DFT results

Crystal & Space group & Case & expt. & Method & Remark & Electron affinity [eV] \\
\hline
FeNF$_{2}$ & C2/m, #12 & (40$\bar{1}$) face, top layer F, then Fe, from the bulk band edges & - & HSE06 & - & 2.19 \\
Sr$_{3}$AlAs$_{3}$ & Cmce, #64 & (001) face, top layer Sr, then 2 Sr, from the bulk band edges & - & HSE06 & - & 2.10 \\
SbB$_{2}$O$_{4}$F & P3$_{2}$, #145 & (10$\bar{1}$0) face, top layer O, then SbF, from the bulk band edges & - & HSE06 & - & 2.33 \\
cubic perovskite CsHgF$_{3}$ & - & (100) face, top layer half a plane of CsF, then HgF$_{2}$, from the bulk band edges & - & HSE06 & - & 3.83 \\
Nd3Au3Bi4 & I-43d & (100) surface, ending in 2 Bi over Nd2Au2, from the bulk band edges & - & HSE06 & 4f levels left out & 3.76 \\
hexagonal perovskite Ba$_{3}$LaRu$_{2}$O$_{9}$ & - & (10$\bar{1}$0) face, top layer half a plane of Ba$_{2}$La$_{2}$, then O, from the bulk band edges & - & HSE06 & - & 1.25 \\
Ca$_{10}$(PO$_{4}$)$_{6}$Te & P$\bar{3}$, #147 & (01$\bar{1}$1) face, top layer O, then Ca and O, from the bulk band edges & - & r2SCAN & - & 0.66 \\
MgO & - & (210) face, top layer MgO, then MgO, from the bulk band edges & MgO (Fm-3m): electron affinity 1 eV & HSE06 & - & -0.30 \\
FeAlF$_{5}$ & Immm, #71 & (011) face, top layer F, then Fe, from the bulk band edges & - & HSE06 & - & 1.27 \\
LaYO$_{3}$ & Imma, #74 & (120) face, top layer O, then LaYO, from the bulk band edges & - & r2SCAN & - & 0.52 \\
Sr$_{2}$ZnAsN & P2$_{1}$/m, #11 & (100) face, top layer SrN, then Sr, from the bulk band edges & - & r2SCAN & - & 1.14 \\
Cu$_{2}$ZnGeTeS$_{3}$ & Cm, #8 & (20$\bar{1}$) face, top layer Cu$_{2}$TeS, then Zn, from the bulk band edges & - & HSE06 & - & 4.53 \\
tetragonal YNbO4 & I41/a & (001) surface, ending in 2 O over YNb, from the bulk band edges & - & r2SCAN & - & 3.36 \\
La2Ti3O9 & C2/m & (31-3) surface, ending in half a plane of O over La2Ti3O3, from the bulk band edges & - & HSE06 & - & 3.92 \\
Ag$_{3}$VSe$_{3}$S & R3m, #160 & (10$\bar{1}$1) face, top layer half a plane of Ag, then 2 Se, from the bulk band edges & - & r2SCAN+rVV10 & - & 3.71 \\
MgBe$_{2}$Se$_{3}$ & Cc, #9 & (33$\bar{1}$) face, top layer Se, then MgBe$_{2}$Se, from the bulk band edges & - & HSE06 & - & 2.99 \\
Dy$_{4}$B$_{4}$O$_{11}$F$_{2}$ & C2/c, #15 & (20$\bar{1}$) face, top layer BOF, then O, from the bulk band edges & - & r2SCAN & 4f levels left out & 1.47 \\
huntite-type neodymium ferroborate (10-11) surface & - & top layer O, then O and B, from the bulk band edges & - & r2SCAN+U & 4f levels left out & 4.29 \\
ordered CdTe$_{0.75}$S$_{0.25}$ & Pmm2, #25 & (100) face, top layer Cd$_{2}$Te$_{2}$, then Cd$_{2}$TeS, from the bulk band edges & - & HSE06 & - & 4.47 \\
stannite Cu$_{2}$HgSiTe$_{4}$ & - & (110) face, top layer HgSiTe$_{2}$, then Te, from the bulk band edges & - & r2SCAN+rVV10 & - & 4.67 \\
(110) orthorhombic cadmium sulphate surface & Cmcm & terminated by half a plane of Cd, with O beneath, from the bulk band edges & - & r2SCAN & - & 3.34 \\
Fe$_{2}$P$_{2}$O$_{7}$ & P$\bar{1}$, #2 & (001) face, top layer 2 O, then Fe, from the bulk band edges & - & r2SCAN+U & - & 2.45 \\
Zn4P6N12Se & I-43m & (100) surface, ending in 4 N over 2 Zn, from the bulk band edges & - & r2SCAN & - & 2.40 \\
InAlSb2 & P-4m2 & (112) surface, ending in InAlSb2 over InAlSb2, from the bulk band edges & - & r2SCAN+rVV10 & - & 3.84 \\
ordered Ga$_{0.5}$Al$_{0.5}$Sb & I$\bar{4}$2d, #122 & (110) face, top layer GaAlSb$_{2}$, then GaAlSb$_{2}$, from the bulk band edges & - & r2SCAN+rVV10 & - & 3.75 \\
cubic K$_{2}$Sn$_{2}$O$_{3}$ & - & (211) face, top layer KSn (out of KSnO), then 2 O, from the bulk band edges & - & r2SCAN & - & 1.89 \\
AgCoPO$_{4}$ & P$\bar{1}$, #2 & (100) face, top layer O, then O and AgP, from the bulk band edges & - & HSE06 & - & 3.92 \\
Cs$_{3}$AlO$_{3}$ & P2$_{1}$/c, #14 & (100) face, top layer Cs, then O, from the bulk band edges & - & HSE06 & - & -0.54 \\
Tl$_{2}$CS$_{3}$ & C2/c, #15 & (110) face, top layer Tl, then S, from the bulk band edges & - & r2SCAN+rVV10 & - & 3.24 \\
ScVPt$_{2}$Sn$_{2}$ & Pmn2$_{1}$, #31 & (011) face, top layer ScPt$_{0.5}$ (out of ScPtSn), then Sn, from the bulk band edges & - & r2SCAN & - & 2.97 \\
PrZnSbO & P4/nmm & (101) surface, ending in Sb over ZnO, from the bulk band edges & - & HSE06 & 4f levels left out & 3.78 \\
Ba$_{2}$GdMoO$_{6}$ & C2/m, #12 & (010) face, top layer GdMoO$_{4}$, then O, from the bulk band edges & - & r2SCAN+U & - & 3.12 \\